DFT results

Within SCAN, a neutral Al-on-Sb antisite defect (AlSb) in AlSb (P3m1) (under +1% of biaxial strain in the (0001) plane, 36-atom cell) (remark: doubtful: the moment doesn't fit the electron count, so bands are partly filled on this k-mesh) is found to have a total magnetic moment per cell of 0.751 Bohr magnetons and a maximum site-projected spin moment of 0.054 Bohr magnetons.

Within DFT-PBE, a neutral vacant N site (VN) in Ca2NI (R-3m) (28-atom cell) (remark: doubtful: the moment doesn't fit the electron count, so bands are partly filled on this k-mesh) is found to have a total magnetic moment per cell of 0.555 Bohr magnetons and a maximum site-projected spin moment of 0.016 Bohr magnetons.